Computed values

orthorhombic TaFeCoPt (space group Pmmm)
functional: DFT-r2SCAN
reflectance (450 nm): 59 %
reflectance (550 nm): 62 %
reflectance (633 nm): 59 %
reflectance (650 nm): 59 %

Zr3MoAl8 (space group R3m)
functional: DFT-r2SCAN
reflectance (450 nm): 53 %
reflectance (550 nm): 52 %
reflectance (633 nm): 54 %
reflectance (650 nm): 53 %

hexagonal LaMg4Cu (space group P-62m)
functional: DFT-r2SCAN
reflectance (450 nm): 57 %
reflectance (550 nm): 67 %
reflectance (633 nm): 67 %
reflectance (650 nm): 68 %

ScSe (space group P63/mmc)
functional: DFT-r2SCAN
reflectance (450 nm): 11 %
reflectance (550 nm): 57 %
reflectance (633 nm): 63 %
reflectance (650 nm): 64 %

tetragonal SrNi4Sn6 (space group I-42m)
functional: DFT-r2SCAN
reflectance (450 nm): 56 %
reflectance (550 nm): 55 %
reflectance (633 nm): 55 %
reflectance (650 nm): 55 %

tetragonal CaAgGa6 (space group P4/mmm)
functional: DFT-r2SCAN
reflectance (450 nm): 64 %
reflectance (550 nm): 62 %
reflectance (633 nm): 62 %
reflectance (650 nm): 62 %

tetragonal ZrRh4Zn3 (space group P4/mmm)
functional: DFT-r2SCAN
reflectance (450 nm): 53 %
reflectance (550 nm): 54 %
reflectance (633 nm): 50 %
reflectance (650 nm): 50 %

Ca4ScTe5 (space group I4/mmm)
functional: r2SCAN+rVV10
reflectance (450 nm): 28 %
reflectance (550 nm): 22 %
reflectance (633 nm): 19 %
reflectance (650 nm): 18 %